With DFT-PBEsol, we obtain for the (100) surface of YTiGe (space group P4/nmm) (4.0 Å film) a work function of 3.24 eV.
Calculations on a 2D slab of MnPSe3 (space group R-3, No. 148) (1 layer) with rev-vdW-DF2 (remark: not the ground state) yield a work function of 5.02 eV.
Calculations on an As substitutional on S in a sheet of S2Sn (1 in 24) with DFT-PBE (remark: doubtful) yield a work function of 6.32 eV.
With DFT-PBE, we obtain for a GeMoSi(1 1 0) slab (space group I4mm, No. 107) (9.2 Å film) a work function of 4.23 eV.
In the lab, HfN (Fm-3m) shows a work function of 3.7 eV. With DFT-PBE, we obtain for a rock salt HfN(1 1 0) slab (space group Fm-3m, No. 225) (9.5 Å film) a work function of 3.55 eV.
With DFT (LDA), we obtain for a Co2Ge2Ni(11-20) slab (space group P3m1, No. 156) (5.7 Å film) a work function of 5.08 eV.
With PW91, we obtain for a sheet of VSnS4 (space group C2/m) (1 layer) a work function of 5.99 eV.
With PBEsol+D3(BJ), we obtain for an AlAuGa(1 1 0) slab (space group F-43m, No. 216) (8.5 Å film) a work function of 4.69 eV.
With DFT-PBE, we obtain for the (001) surface of WMo2Si6 (space group Immm) (9.6 Å film) a work function of 4.89 eV.
With DFT-PBE, we obtain for an Al5Cu2Ni2Pt(11-20) slab (space group P3m1, No. 156) (6.0 Å film) a work function of 4.42 eV.
Calculations on the (001) surface of Zr2N (space group P42/mnm) (6.6 Å film) with DFT (LDA) yield a work function of 3.30 eV.
With DFT-PBEsol, we obtain for a P2W(0 1 0) slab (space group Cmc2_1, No. 36) (16.8 Å film) a work function of 4.96 eV.
Calculations on the (001) surface of Ta2TiC3 (space group Immm) (18.8 Å film) with DFT (LDA) yield a work function of 4.37 eV.
Calculations on a D019 Mg3Sn(0001) slab (10.3 Å film) with DFT (LDA) yield a work function of 3.47 eV.
Calculations on a (110) surface slab of Pd (about 8 Å thick, with Pt for the outermost Pd) with optB88-vdW yield a work function of 5.64 eV.
With DFT-PBEsol, we obtain for an ordered Hf0.4Zr0.6N(0 1 0) slab (space group Immm, No. 71) (6.8 Å film) a work function of 2.23 eV.